Computed values

monoclinic Lu4GaNbO10 (Cc)
functional: GGA-PBE
formation energy from the elements: -3.02 eV per atom

tetragonal EuSm2Se4 (I-42d)
functional: PBE+U
unit-cell edge length a: 8.976 Å
unit cell dimension c: 8.948 Å

rock-salt ScAs
functional: PET-OMAD-S (machine-learned potential)
polycrystalline shear modulus in the Voigt-Reuss-Hill approximation: 51.30 GPa
Hill-averaged Young's modulus: 129.1 GPa
elastic tensor component C11: 205.3 GPa
elastic tensor component C12: 30.86 GPa
elastic tensor component C44: 35.41 GPa

trigonal MgAl2CGe (P3m1), under 4.5 GPa pressure
functional: SCAN
theoretical bandgap: 0.00 eV

C15 ZrV2, -2.4% isotropic strain within the (001) plane
functional: r2SCAN+rVV10
electronic density of states near the Fermi level (within about 0.2 eV): 1.890 states/eV per atom
E(ε) − E(0): 0.477 meV per atom
average in-plane stress (tensile positive): -1.075 GPa

SnSiO4 (F-43m), at 5 GPa
functional: r2SCAN meta-GGA
remark: doubtful
directionally averaged hole effective mass (harmonic mean): 2.607 mₑ

monoclinic ordered Ga0.5Al0.5N (Cm)
functional: GGA-PBEsol
theoretical bandgap: 2.96 eV

FeMn3Te4 (C2/m)
functional: MACE-MPA-0 (machine-learned potential)
polycrystalline shear modulus in the Voigt-Reuss-Hill approximation: 20.88 GPa
Hill-averaged Young's modulus: 52.52 GPa